First-principles data

Compound & Space group & System & Functional & Result \\
\hline
Ru$_2$B$_3$ & P6$_3$/mmc, No. 194 & - & LDA & electronic density of states near the Fermi level (within about 0.4 eV) 0.223 states/eV per atom \\
Ga4S3Te3 & Cm & sheet, 1 layer & r2SCAN+D3(BJ)+SOC & vacuum work function 4.95 eV \\
LaIrPdGa$_2$ & P4/nmm, No. 129 & neutral Pd vacancy (V$_{Pd}$), 30-atom supercell, elemental reference states & PBEsol & formation enthalpy 1.57 eV \\
zinc-blende ZnS & F-43m, No. 216 & Co on the Zn site (Co$_{Zn}$), on 1 of 27 sublattice sites & PBEsol & total spin magnetic moment of the cell 3 Bohr magnetons; highest spin magnetic moment among all atomic sites 2.159 Bohr magnetons \\